Calculated properties

amorphous Zn41Sn32Ga27 oxide; r2SCAN with HSE06's shift (remark: a learned potential made the glass); refractive index at 633 nm: 2.011
Si0.63Li0.25Na0.12O1.45 glass; r2SCAN with HSE06's shift (remark: a learned potential made the glass); calculated Tauc gap: 6.36 eV; refractive index at 633 nm: 1.495
amorphous Sn44In37Zr19 oxide; r2SCAN with HSE06's shift (remark: a learned potential made the glass); refractive index at 633 nm: 2.108
Ta0.49Ti0.4Ga0.11O2.19 glass; r2SCAN+rVV10 (remark: a learned potential made the glass); density: 6.188 g/cm³; Young's modulus: 102 GPa; mean coordination of the cations: 5.46; mean bond length: 1.939 Å; formation energy: -3.03 eV/atom
Mo-N glass (40 at.% N, balance Mo); DFT-r2SCAN (remark: a learned potential made the glass); density: 8.606 g/cm³; mean coordination: 9.09; mean bond length: 2.551 Å; formation energy: -0.196 eV/atom
Sn0.5Zn0.5Ox glass; DFT-r2SCAN (remark: a learned potential made the glass); static dielectric constant: 14.2
Si0.56Ba0.31Zr0.13O1.69 glass; r2SCAN+rVV10 (remark: a learned potential made the glass); density: 3.821 g/cm³; Young's modulus: 54.8 GPa; mean coordination of the cations: 5.38; mean bond length: 2.223 Å; formation energy: -3.21 eV/atom
Ga0.1Ge0.14Si0.12Se0.64 glass; DFT-r2SCAN (remark: a learned potential made the glass); static dielectric constant: 8.02